Calculated properties

When BaVAsO6 (space group P-31m) is calculated with HSE06 hybrid DFT, the density is 4.901 g/cm³, the mean distance to the nearest neighbour is 1.939 Å, the lattice constant a is 4.948 Å and the lattice constant c is 11.48 Å.